Crystal	Symmetry	Case	Functional	ΔE$_{ads}$ of undissociated CH$_{4}$ at the r²SCAN level [eV]
Ni$_{6}$IrZn$_{3}$Ga$_{2}$	Pmmm	(311) surface plane	r2SCAN meta-GGA	-0.07
ordered Mg$_{0.25}$Zn$_{0.75}$O	Pmc2$_{1}$	(010) surface plane	r2SCAN meta-GGA	-0.17
Li$_{2}$HfNb$_{6}$O$_{11}$	P-3m1	(10-10) surface plane	r2SCAN meta-GGA	-0.38
Th$_{2}$Pt$_{2}$In	P4/mbm	(201) surface plane	r2SCAN meta-GGA	-0.21
Co$_{18}$Ni$_{14}$IrCu$_{8}$Au$_{2}$	R-3m	(0001) surface plane	r2SCAN meta-GGA	-0.12
TaV13S26	P-3	(001) surface	r2SCAN meta-GGA	-0.25
BaLa$_{2}$O$_{4}$	Cmcm	(130) surface plane	r2SCAN meta-GGA	-0.14
Y$_{2}$ScNi	Pnma	(010) surface plane	r2SCAN meta-GGA	-0.16
Ni$_{8}$In$_{4}$MoTe$_{8}$	P6$_{3}$/mmc	(0001) surface plane	r2SCAN meta-GGA	-0.45
Rh3Bi4	C2/m	(100) surface	r2SCAN meta-GGA	-0.23
antiferrodistortive SrTiO$_{3}$	-	(001) surface plane	r2SCAN meta-GGA	-0.27
Pd$_{7}$Se$_{6}$	P4/mmm	(001) surface plane	r2SCAN meta-GGA	-0.39
LaRuGe	P4/nmm	(001) surface plane	r2SCAN meta-GGA	-0.11
IrPd$_{3}$Pt$_{4}$Si$_{4}$	P-43m	(111) surface plane	r2SCAN meta-GGA	-0.12
(001) Al4C3NSm surface	No. 11	-	r2SCAN meta-GGA	-0.09
ScMgHf$_{14}$C$_{8}$N$_{8}$	Pm	(010) surface plane	r2SCAN meta-GGA	-0.15
Y3Pt	Pnma	(010) surface	r2SCAN meta-GGA	-0.15
Eu$_{3}$Ni$_{7}$B$_{2}$	R-3m	(0001) surface plane	r2SCAN meta-GGA	-0.14
SnIr$_{2}$Te$_{2}$S	Pc	(010) surface plane	r2SCAN meta-GGA	-0.10
SiSe$_{2}$	I-42d	(301) surface plane	r2SCAN meta-GGA	-0.06
Ca2PaB6C6	Pbam	(001) surface	r2SCAN meta-GGA	-0.32
Mg$_{3}$Hf$_{5}$O$_{13}$	R-3	(40-41) surface plane	r2SCAN meta-GGA	-0.36
CaNb3O6	Immm	(101) surface	r2SCAN meta-GGA	-0.14
Pd$_{7}$Te$_{2}$	R-3	(10-11) surface plane	r2SCAN meta-GGA	-0.17